Calculated properties

O-loss channel forming ZrO⁻ in DEA to gaseous ZrO₂
functional: CCSD(T)//ωB97X-D3(BJ)
remark: not checked against measurements
E_th (thermochemical, 0 K): 5.23 eV

gas-phase dissociative electron attachment e⁻ + MoCp(allyl)(CO)2 → Mo(allyl)(CO)2⁻ + Cp
functional: PBE0-D3(BJ)//ωB97X-D3(BJ)
remark: not checked against measurements
E_th (thermochemical, 0 K): 2.96 eV

dissociative electron ionisation of an isolated FCO molecule giving neutral CO, F⁺ and 2 outgoing electrons
functional: PBE0-D3(BJ)//ωB97X-D3(BJ)
remark: not checked against measurements
E_th (thermochemical, 0 K): 19.23 eV

the gas-phase dissociative ionization e⁻ + HNC → NH + C⁺ + 2 e⁻, parent molecule: hydrogen isocyanide
functional: B2GP-PLYP-D3(BJ)//ωB97X-D3(BJ)
remark: this method's mean absolute error is over its lab check's limit
E_th (thermochemical, 0 K): 20.28 eV

gas-phase dissociative ionization e⁻ + LaCl3(OMe2) → LaCl3⁺ + Me2O + 2 e⁻
functional: ωB97M-V//ωB97X-D3(BJ)
remark: not checked against measurements
E_th (thermochemical, 0 K): 11.33 eV

electron-impact ion-pair formation from gas-phase MoH₂ giving MoH⁺ and H⁻
functional: CCSD(T)//ωB97X-D3(BJ)
remark: not checked against measurements
E_th (thermochemical, 0 K): 9.31 eV

the gas-phase dissociative ionization e⁻ + SiF2ClI → SiF2Cl + I⁺ + 2 e⁻
functional: CCSD(T)//ωB97X-D3(BJ)
remark: not checked against measurements
E_th (thermochemical, 0 K): 13.53 eV

gas-phase dissociative ionization e⁻ + BH2Ph → BH2 + Ph⁺ + 2 e⁻
functional: CCSD(T)//ωB97X-D3(BJ)
remark: not checked against measurements
E_th (thermochemical, 0 K): 13.37 eV

dissociative electron attachment to gas-phase GeCl₂(OH)₂ yielding Cl⁻ and GeCl(OH)₂
functional: CCSD(T)//ωB97X-D3(BJ)
remark: not checked against measurements
E_th (thermochemical, 0 K): 0.52 eV

EI fragmentation HfF₂(NH₂) + e⁻ → [NH₂]⁺ + HfF₂ + 2e⁻ (gas phase)
functional: ωB97M-V//ωB97X-D3(BJ)
remark: not checked against measurements; the spin-orbit correction may lower a closed shell slightly too much
E_th (thermochemical, 0 K): 15.42 eV

the gas-phase dissociative electron attachment e⁻ + OsO2F → OsOF + O⁻
functional: r2SCAN-D4//ωB97X-D3(BJ)
remark: not checked against measurements
E_th (thermochemical, 0 K): 5.30 eV

the gas-phase dissociative ionization e⁻ + ZnCl(OCH2CF3) → ZnCl + OCH2CF3⁺ (rearranged) + 2 e⁻
functional: ωB97M-V//ωB97X-D3(BJ)
remark: not checked against measurements
E_th (thermochemical, 0 K): 11.50 eV

SiCl₃⁺ + SiCl₃⁻ channel in electron-impact dissociation of gas-phase Si₂Cl₆
functional: B2GP-PLYP-D3(BJ)//ωB97X-D3(BJ)
remark: not checked against measurements
E_th (thermochemical, 0 K): 8.29 eV

the gas-phase dissociative ionization e⁻ + SiMeBr3 → SiMeBr2⁺ + Br + 2 e⁻
functional: ωB97M-V//ωB97X-D3(BJ)
remark: not checked against measurements
E_th (thermochemical, 0 K): 11.00 eV

the gas-phase dissociative ionization e⁻ + TiCl3(NHMe) → TiCl2(NHMe) + Cl⁺ + 2 e⁻
functional: r2SCAN-D4//ωB97X-D3(BJ)
remark: not checked against measurements
E_th (thermochemical, 0 K): 17.38 eV

the gas-phase ion-pair formation e⁻ + C5F12 → CF3CF2CFCF2CF3⁺ (rearranged) + F⁻ + e⁻, parent molecule: perfluoropentane
functional: r2SCAN-D4//ωB97X-D3(BJ)
remark: not checked against measurements
E_th (thermochemical, 0 K): 10.71 eV